Calculated properties

Mo2RuNi in Pmm2 by r²SCAN → crystal density 10.58 g/cm³, mean NN distance 2.648 Å, lattice constant a 2.727 Å, b-axis length 4.314 Å, lattice parameter c 4.692 Å, minimum Ru–neighbor distance d_min 2.645 Å
boron monoselenide in Fmm2 by r²SCAN+rVV10 → crystal density 4.518 g/cm³, mean NN distance 1.900 Å, lattice constant a 3.241 Å, b-axis length 14.53 Å, lattice parameter c 5.605 Å, minimum B–neighbor distance d_min 1.710 Å
ceria (CeO2) in Fm-3m, biaxially strained by -4.5% in the (110) plane by r²SCAN → crystal density 7.416 g/cm³, mean NN distance 2.261 Å, minimum distance from O to its nearest neighbors 2.261 Å, longest O–X distance (X = first-shell neighbor) 2.391 Å, ε_⊥ (normal to the (110) plane) 5.142 % [experiment: unstrained CeO2 (cubic, Fm-3m): density 7.3 g/cm³]
Hf3ZrN2 in Amm2 by r²SCAN → crystal density 11.65 g/cm³, mean NN distance 2.233 Å, lattice constant a 3.262 Å, b-axis length 7.531 Å, lattice parameter c 7.597 Å, mean distance between the hafnium site and the 3 closest atoms 2.234 Å
Ag5Pt in Pmmm by r²SCAN → crystal density 12.07 g/cm³, mean NN distance 2.842 Å, average bond length from Pt to its 12 closest atoms 2.862 Å
pyrochlore lutetium stannate by r²SCAN (remark: doubtful: two programs disagree under PBEsol) → crystal density 8.502 g/cm³
InGa2BAsP3 in Cm by r²SCAN → crystal density 4.543 g/cm³, mean NN distance 2.223 Å, lattice constant a 12.78 Å, b-axis length 3.789 Å, lattice parameter c 6.626 Å, interaxial angle β in the conventional cell 99.54 deg
HgZn3SeTe2S in Pm by HSE06 → crystal density 6.000 g/cm³, mean NN distance 2.495 Å, lattice constant a 5.923 Å, b-axis length 4.199 Å, lattice parameter c 8.490 Å, interaxial angle β in the conventional cell 90.33 deg
AgTi in P-6m2 by r²SCAN → crystal density 7.483 g/cm³, mean NN distance 2.864 Å, lattice constant a 2.919 Å, lattice parameter c 14.05 Å, mean distance between the silver site and the 12 closest atoms 2.921 Å
Sc2Ga in I4/mmm by r²SCAN → crystal density 4.246 g/cm³, mean NN distance 2.909 Å, lattice constant a 3.166 Å, lattice parameter c 12.46 Å, mean distance between the scandium site and the 13 closest atoms 3.191 Å
AuSn in P-6m2 by r²SCAN → crystal density 10.82 g/cm³, mean NN distance 2.901 Å, lattice constant a 4.243 Å, lattice parameter c 3.106 Å, mean distance between the tin site and the 8 closest atoms 2.952 Å [experiment: AuSn (NiAs type, P63/mmc): density 11.6 g/cm³]
La2Co5NiCu4 in Cmmm by r²SCAN → crystal density 8.206 g/cm³, mean NN distance 2.559 Å, lattice constant a 5.018 Å, b-axis length 8.611 Å, lattice parameter c 8.292 Å, average bond length from Ni to its 8 closest atoms 2.496 Å
MgSc2Al in Fm-3m by r²SCAN → crystal density 2.821 g/cm³, mean NN distance 3.000 Å, lattice constant a 6.927 Å, mean distance between the scandium site and the 8 closest atoms 3.000 Å
MnRuPdAl in F-43m by GGA-PBEsol (remark: not the ground state) → crystal density 8.907 g/cm³, mean NN distance 2.597 Å, lattice constant a 5.998 Å, mean distance between the palladium site and the 8 closest atoms 2.597 Å
Zr4Ti4SiGe3 in I4mm by r²SCAN → crystal density 6.166 g/cm³, mean NN distance 2.728 Å, lattice constant a 5.408 Å, lattice parameter c 14.78 Å, average bond length from Si to its 9 closest atoms 2.749 Å, average bond length from Ge to its 9 closest atoms 2.766 Å
SrCaSn2O6 in Imm2 by GGA-PBEsol → crystal density 5.942 g/cm³, mean NN distance 2.125 Å, lattice constant a 5.685 Å, b-axis length 7.974 Å, lattice parameter c 5.685 Å, mean distance between the calcium site and the 5 closest atoms 2.400 Å
Pb2Zn3S3Te2 in R3m by r²SCAN → crystal density 5.635 g/cm³, mean NN distance 2.552 Å, lattice constant a 4.063 Å, lattice parameter c 59.49 Å, mean distance between the lead site and the 4 closest atoms 3.006 Å
Pb2TeCl2 in P-3m1 by r²SCAN → crystal density 6.427 g/cm³, mean NN distance 3.016 Å, lattice constant a 4.659 Å, lattice parameter c 8.425 Å, mean distance between the lead site and the 7 closest atoms 3.163 Å
chromium gallium carbide in R3m by r²SCAN → crystal density 7.090 g/cm³, mean NN distance 2.118 Å, lattice constant a 2.836 Å, lattice parameter c 18.74 Å, mean distance between the chromium site and the 3 closest atoms 1.952 Å [experiment: Cr2GaC (P63/mmc): density 6.81 g/cm³ (theoretical density from lattice parameters)]
silver indium telluride in P-4m2 by r²SCAN → crystal density 5.825 g/cm³, mean NN distance 2.796 Å, lattice constant a 4.549 Å, lattice parameter c 6.582 Å, minimum Ag–neighbor distance d_min 2.784 Å [experiment: AgInTe2 (chalcopyrite, I-42d): density 6.05 g/cm³ (298 K)]
NbNi in P4/mmm by r²SCAN → crystal density 8.978 g/cm³, mean NN distance 2.701 Å, lattice constant a 2.718 Å, lattice parameter c 3.795 Å, mean distance between the nickel site and the 12 closest atoms 2.707 Å
CaHfSb in P4/nmm by r²SCAN → crystal density 7.199 g/cm³, mean NN distance 3.083 Å, lattice constant a 4.343 Å, lattice parameter c 8.322 Å, mean distance between the hafnium site and the 8 closest atoms 3.060 Å
Ti3Mo3RhCu in R3 by r²SCAN → crystal density 8.249 g/cm³, mean NN distance 2.523 Å, lattice constant a 6.960 Å, lattice parameter c 8.607 Å, mean distance between the rhodium site and the 12 closest atoms 2.759 Å
CaAg in Cmcm by r²SCAN → crystal density 4.586 g/cm³, mean NN distance 3.014 Å, mean distance between the silver site and the 2 closest atoms 2.844 Å
Au2Ge2BiSb in Pm by r²SCAN → crystal density 10.59 g/cm³, mean NN distance 2.693 Å, average bond length from Bi to its 6 closest atoms 2.985 Å, average bond length from Sb to its 6 closest atoms 2.923 Å
KRbCaZn2Se4 in Cm by r²SCAN → crystal density 4.095 g/cm³, mean NN distance 2.712 Å, lattice constant a 15.84 Å, b-axis length 4.139 Å, lattice parameter c 8.024 Å, interaxial angle β in the conventional cell 109.6 deg
Pb2AlNbO6 in Fm-3m by HSE06 → crystal density 8.731 g/cm³, mean NN distance 2.103 Å, lattice constant a 7.827 Å, mean distance between the lead site and the 12 closest atoms 2.767 Å
LiNbS3 in Amm2 by GGA-PBEsol → crystal density 2.875 g/cm³, mean NN distance 2.293 Å, lattice constant a 4.546 Å, b-axis length 6.664 Å, lattice parameter c 7.473 Å, mean distance between the lithium site and the 11 closest atoms 3.374 Å
W4Ru in I4/mmm by r²SCAN → crystal density 17.87 g/cm³, mean NN distance 2.706 Å, lattice constant a 3.144 Å, lattice parameter c 15.72 Å, mean distance between the ruthenium site and the 14 closest atoms 2.909 Å
Li2GaF5 in P4/mmm by r²SCAN → crystal density 2.748 g/cm³, mean NN distance 2.055 Å, lattice constant a 5.404 Å, lattice parameter c 3.696 Å, mean distance between the lithium site and the 10 closest atoms 2.667 Å
K2ZrBr5I in I4mm by HSE06 → crystal density 3.398 g/cm³, mean NN distance 2.846 Å, lattice constant a 7.623 Å, lattice parameter c 11.70 Å, mean distance between the potassium site and the 12 closest atoms 3.958 Å
ScGa2AlN4 in R-3m by r²SCAN → crystal density 5.756 g/cm³, mean NN distance 2.109 Å, lattice constant a 3.020 Å, lattice parameter c 29.30 Å, mean distance between the gallium site and the 6 closest atoms 2.125 Å